Computed values

Q: What does r2SCAN+D3(BJ) give for P substituting for S (site 3 of 5) in Sn4PtS10 (P-3m1) (1 in 30)?
A: The M_tot per cell is 1 Bohr magnetons and the largest on-site spin moment is 0.447 Bohr magnetons.